r2SCAN meta-GGA predicts that an In atom (bonded to 6 O at 2.12 to 2.35 Å) in a-InGaZnO4 obtained at a quenching rate of 270 K ps⁻¹ (defect-free, quenched sample 3) (remark: such values missed their lab check, which had only other elements; a learned potential made the glass; the sign means little, as η is near 1) has a quadrupole coupling constant C_Q of ¹¹⁵In of 158 MHz and an asymmetry parameter η of the electric field gradient tensor of 0.94.